Computed values

compound; case; theory; remark; result
transition state of the gas-phase reaction MoO2Br2 + Si(OH)2(OSiH3)2 → MoO2(OSi(OH)(OSiH3)2)Br + HBr; "singlet path; second reactant: a molecular model of a geminal silanol; surface modeled: silica"; ωB97X-D3(BJ); another of the model's groups binds in the highest saddle, which may lie too low; "H-Br distance (forming bond) 1.55 Å; H-Br Mayer bond order (forming bond) 0.70"
amorphous Si3N4; reaction Si-N + HCl → Si-Cl + H-N of one molecule with one Si-N bond, at one 1.8 Å bond picked as typical, with the attacked Si bonded to 4 N, and the leaving N to 3 Si at angles of 100° and 135° to the bond, in the product; r²SCAN+rVV10; "a learned potential made the glass; other bonds change too; the molecule splits at another bond first"; "distance from the attacked Si to the leaving N 3.61 Å; distance from the attacked Si to the molecule's Cl 2.18 Å; distance from the molecule's Cl to the transferred H 2.53 Å; distance from the leaving N to the transferred H 1.02 Å"
vacancy-compensated Gd-doped Pca2₁ HfO2, Gd on 6.25% of cation sites and vacancies on 1.56% of O sites; (111) film at +1% biaxial strain, one quasi-random Hf30Gd2O63 cell; r²SCAN; not checked against measurements; "mean static permittivity (at fixed strain) 23.3; static permittivity normal to the film (at fixed strain) 22.2; mean optical permittivity 4.65; static permittivity along the long axis a (at fixed strain) 20.0; static permittivity along b (at fixed strain) 24.8; static permittivity along the polar axis c (at fixed strain) 25.0"
Sn substitutional at the Se site of freestanding single-layer 1T-SnSe2; -; HSE; "the same atoms are lower as another defect; such values missed their lab check"; "transition level above valence band (+2/+1) 0.29 eV; transition level below conduction band (+2/+1) 1.23 eV; transition level relative to the vacuum level (+2/+1) -6.29 eV"
bare amorphous HfO2; ligand transfer O* + COCl2 → O-COCl* + Cl*, which hands Cl to a top Hf atom (originally bonded to 5 O), 1.19 nm² cell; r²SCAN+rVV10; "not checked against measurements; one patch of a glass that a learned potential made"; "adsorption energy before reaction (negative if bound) -1.12 eV; reaction energy (from the separated reactants to the product) -3.33 eV; reaction energy (from the separated reactants to the product, at the best site found) -3.86 eV"
electron-attachment-induced CO loss from gas-phase Ru(C2H4)(CO) giving Ru(C2H4)⁻; -; r²SCAN-D4//ωB97X-D3(BJ); "not checked against measurements; a ground state's spin is unsure"; thermochemical threshold energy at 0 K 1.75 eV
clean Cu(111); "reaction [C5H9O2]* + Hf(NMe2)4 → NMe2* + [C5H9O2]Hf(NMe2)3* (Hf(NMe2)4 = tetrakis(dimethylamido)hafnium) at a full inhibitor layer of pivalic acid (bound by tBuCOOH → C5H9O2* + ½ H2; 3.4 per nm²), less one molecule per cell,, 1.48 nm² cell, gas at 10 Pa"; transition-state theory on r²SCAN+rVV10; "not checked against measurements; a product has no bond to the surface, and might desorb; an unconfirmed saddle; the product can fall back, so it assumes a further step that takes 1 s; with estimated vibrations"; "log10 of the net rate per site in s⁻¹, ignoring competing reactions (150 °C) -6.4; log10 of the net rate per site in s⁻¹, ignoring competing reactions (250 °C) -4.5; log10 of the net rate per site in s⁻¹, ignoring competing reactions (350 °C) -6.4"
amorphous InGaZnO4 with 6.9 OH per nm²; "Cl atom (bonded to In of the surface; accepting an H bond from O) of reacted HCl (split into Cl (on In) and H (on O)), coverage 0.86 per nm²"; r²SCAN ΔSCF on r²SCAN+rVV10 geometries; "its lab check passed, but had no case like this; one small patch, and a learned potential made the glass; the surface is metastable, as it has a lower form; other products may be lower"; core-level Cl 2p3/2 binding energy (from the vacuum level of the adsorbate-free surface, calibrated to one measured line) 203.46 eV